[DD-RSH-CAM with spin-orbit coupling] rhombohedral BiScO3 (R3c): calculated DD-RSH-CAM direct–fundamental gap difference Eg,dir − Eg = 0.04 eV